Calculated properties

thermal ALD of Ru on Ru(0001) from RuCp2, then O2, then NH3, doses: 10 Pa for 2 s then 100 Pa for 10 s then 100 Pa for 10 s, with 5 s purges; a mean-field microkinetic model on rev-vdW-DF2 (worse than guessing on published processes) (remark: this model missed its lab check; the model has no sink for the precursor's carbon, so any that stays limits growth; rests on which adsorbates are assumed to crowd each other; the precursor may go on decomposing, so the real window may end far lower; the film may be impure; the window has gaps; near this end, may be a numerical spike; near this end, the cycles swing, perhaps falsely, and their mean is taken); lowest deposition temperature within the ALD window, scanned from 50 to 400 °C 200 °C
thermal ALD of Ir on Ir(111) from Ir(EtCp)(chd), then O2, then CH3OH, doses: 10 Pa for 2 s then 100 Pa for 10 s then 100 Pa for 10 s, with 5 s purges, chd: 1,3-cyclohexadiene; a mean-field microkinetic model on rev-vdW-DF2 (worse than guessing on published processes) (remark: this model missed its lab check; the model has no sink for the precursor's carbon, so any that stays limits growth; rests on which adsorbates are assumed to crowd each other; the precursor may go on decomposing, so the real window may end far lower; the film may be impure); lowest deposition temperature within the ALD window, scanned from 50 to 400 °C 275 °C
three-reactant thermal ALD of rhodium on the Rh(211) facet, with a [RhCl(PF3)2]2 dose, then an O3 dose, then a H2 dose, doses: 10 Pa for 2 s then 100 Pa for 10 s then 100 Pa for 10 s, with 5 s purges; a mean-field microkinetic model on optB88-vdW//rev-vdW-DF2 (worse than guessing on published processes) (remark: this model missed its lab check; every site acts as a step edge in the model; near this end, growth may be false, as it's under a layer whose volatility is assumed); lowest deposition temperature within the ALD window, scanned from 50 to 400 °C 50 °C
Mo thermal ALD on Mo(110) with MoF5 as the precursor and Si2H6 as the co-reactant, doses: 10 Pa for 2 s then 100 Pa for 10 s, with 5 s purges; a mean-field microkinetic model on r2SCAN+rVV10//rev-vdW-DF2 (worse than guessing on published processes) (remark: this model missed its lab check; some by-products' volatility is assumed); lowest deposition temperature within the ALD window, scanned from 50 to 400 °C 100 °C; highest temperature of the ALD window, scanned from 50 to 400 °C 400 °C